First-principles data

DD-PBE0 on r2SCAN geometries run on single Rh interstitial in borosilicate glass containing four B per 15 Si atoms, q = +2, EF = Eg/2 above the VBM, average of the lowest-energy sites of all cells (remark: not checked against measurements; the glass is a bond-switching model) finished: solution energy relative to an isolated Rh atom = 0.37 eV
HSE06 on r2SCAN geometries run on tin interstitial in amorphous Si2N2O, q = +1, EF = Eg/2 above the VBM, average of the lowest-energy sites of all cells (remark: not checked against measurements; a learned potential made the glass; the guest binds to a flaw of the glass in some cells) finished: solution energy relative to an isolated Sn atom = -0.42 eV
RPBE on r2SCAN geometries run on tantalum(III) nitride in P-62m, Mg_{Ta} defect, most favorable crystallographically distinct site (remark: not checked against measurements; may not be converged with the cell's size) finished: solution energy of Mg relative to bulk Mg and bulk Ta = 0.41 eV
r²SCAN run on Ta in P42/mnm, Be on Ta's site, the lowest of the inequivalent sites (remark: not checked against measurements) finished: E_sol(Be) vs. bulk Be = 0.44 eV
RPBE on r2SCAN geometries run on niobium disilicide in P6_222, Rh_{Si} defect, rich limits from the elemental reference phases or the onset of spontaneous vacancy formation, neglecting secondary compound phases (remark: not checked against measurements) finished: dissolution energy of Rh from bulk Rh (Nb-rich) = 0.24 eV, dissolution energy of Rh from bulk Rh (Si-rich) = 1.03 eV
PBEsol on rescaled r2SCAN geometries run on columbium carbide in Fm-3m, Cl_{i} defect, Cl at its most stable position, relative to Cl2 gas (remark: not checked against measurements; the defect's cell may have distorted, which slightly raises its energy; the small cell strains the interstitial, raising its energy) finished: E_sol (no ZPE) = 6.63 eV, E_sol incl. r2SCAN ZPE = 6.67 eV
r²SCAN run on OsAl in Pm-3m, Ar at a vacancy trap on the Al sublattice, Ar–vacancy complex with 7 Al and 4 Os neighbours plus one Os-on-Al antisite, vacancy formation included, μ_Ar = Ar gas, μ_Al = pure Al (remark: not checked against measurements) finished: E_sol (no ZPE) = 9.44 eV, zero-point-corrected energy of solution ΔE_sol = 9.48 eV
RPBE on r2SCAN geometries run on NiSi2 in Fm-3m, Al on Ni's site, rich limits set by the pure elements or spontaneous vacancies, ignoring other compounds (remark: not checked against measurements) finished: dissolution energy of Al from bulk Al (Ni-rich) = 2.60 eV, dissolution energy of Al from bulk Al (Si-rich) = 1.66 eV
r²SCAN run on titanium disilicide in Fddd, Re_{Si} defect, rich limits from the elemental reference phases or the onset of spontaneous vacancy formation, neglecting secondary compound phases (remark: not checked against measurements) finished: dissolution energy of Re from bulk Re (Ti-rich) = 0.82 eV, dissolution energy of Re from bulk Re (Si-rich) = 1.61 eV
r²SCAN run on TiTaN2 in I4_1/amd, F at a vacancy trap on the Ti sublattice, F adjacent to 6 N, 2 Ta, 1 Ti (vacancy creation included, F2(g) reservoir, removed Ti to the pure element) (remark: not checked against measurements; the real crystal is probably full of vacancies, unlike this ideal one) finished: E_sol (no ZPE) = 0.56 eV, zero-point-corrected energy of solution ΔE_sol = 0.60 eV
RPBE on r2SCAN geometries run on scandium trialuminide in Pm-3m, Bi_{Sc} defect, rich limits from the elemental reference phases or the onset of spontaneous vacancy formation, neglecting secondary compound phases (remark: not checked against measurements) finished: dissolution energy of Bi from bulk Bi (Al-rich) = 2.70 eV, dissolution energy of Bi from bulk Bi (Sc-rich) = 4.45 eV
PBEsol on r2SCAN geometries run on titanium(III) nitride in Fm-3m, La_{Ti} defect (remark: not checked against measurements) finished: solution energy of La relative to bulk La and bulk Ti = 5.01 eV
optB86b-vdW on r2SCAN geometries run on iridium monosilicide in Pnma, Fe_{Si} defect (remark: not checked against measurements) finished: solution energy of Fe relative to bulk Fe and bulk Si = 2.52 eV
optB86b-vdW on r2SCAN geometries run on dipalladium silicide in P-62m, Ca_{Pd} defect, most favorable crystallographically distinct site (remark: not checked against measurements) finished: solution energy of Ca relative to bulk Ca and bulk Pd = -0.11 eV
r²SCAN run on vanadium aluminium carbide in P6_3/mmc, Mo_{i} defect (remark: not checked against measurements; it pushes an atom of Al off its site) finished: E_sol(Mo) vs. bulk Mo = 4.53 eV
r2SCAN+rVV10 on rescaled r2SCAN geometries run on niobium trialuminide in I4/mmm, Cl_{i} defect, minimum-energy position, for HCl decomposing to dissolved Cl and free H2 (remark: not checked against measurements) finished: E_sol (no ZPE) = 6.01 eV, E_sol incl. r2SCAN ZPE = 6.02 eV
PBEsol on r2SCAN geometries run on Ni2Al3 in P-3m1, Ag_{Ni} defect, rich limits from the elemental reference phases or the onset of spontaneous vacancy formation, neglecting secondary compound phases (remark: not checked against measurements) finished: dissolution energy of Ag from bulk Ag (Ni-rich) = 1.60 eV, dissolution energy of Ag from bulk Ag (Al-rich) = 0.04 eV
RPBE on r2SCAN geometries run on molybdenum monocarbide in P-6m2, Mg_{Mo} defect (remark: not checked against measurements) finished: solution energy of Mg relative to bulk Mg and bulk Mo = 3.44 eV
optB86b-vdW on r2SCAN geometries run on Mo3Al in Pm-3n, In_{Mo} defect, rich limits from the elemental reference phases or the onset of spontaneous vacancy formation, neglecting secondary compound phases (remark: not checked against measurements) finished: dissolution energy of In from bulk In (Mo-rich) = 2.40 eV, dissolution energy of In from bulk In (Al-rich) = 2.09 eV